Calculated properties

MACE-MPA-0 (machine-learned potential) gives tetragonal CoPt2Pd (space group P4/mmm) (remark: without LO-TO splitting) a highest optical phonon frequency at Γ of 209 1/cm.
r²SCAN predicts that tetragonal NiAlNO (space group P4/nmm) (remark: without LO-TO splitting) has a highest optical phonon frequency at Γ of 801 1/cm.
SCAN gives the (010) orthorhombic CaO2 surface (space group Pna21) (t_film = 7.2 Å) (remark: doubtful: it includes the strain energy of another functional's geometry) a surface formation energy of 1.37 J/m2.
MACE-MPA-0+D3(BJ) (machine-learned potential) gives monoclinic In3GaTeSe3 (space group Pm) a mean atomic volume of 30.1 A^3/atom.
GGA-PBEsol gives the (110) surface of La4YCu5 (space group P4/mmm) (10.0 Å film) a surface formation energy of 0.88 J/m2.
optB88-vdW predicts that the (010) monoclinic Pd5Au surface (space group C2/m) (t_film = 16.6 Å) has a work function φ of 4.97 eV.
MACE-MPA-0 (machine-learned potential) predicts that Ru substituting for Pd in PdIn (space group Pm-3m) (1 in 16) has a substitutional energy of 0.98 eV.
GGA-PBEsol gives the (11-20) rhombohedral PtAg2Cu3 surface (space group R3m) (t_film = 6.8 Å) a work function φ of 4.57 eV.